DFT results

ωB97M-V/SMD//B3LYP-D4 with no outer waters predicts that the water-solvated [Ru(NH3)5(H2O)2]⁴⁺ cation (capped-trigonal-prismatic geometry, singlet state) has an intrinsic atomic orbital partial charge on ruthenium of 1.38 e, an IAO group charge q(NH₃), mean per ammine ligand of 0.43 e, a mean q_IAO per H₂O ligand of 0.24 e and a net atomic charge of the most positive H from IAO population analysis of 0.462 e.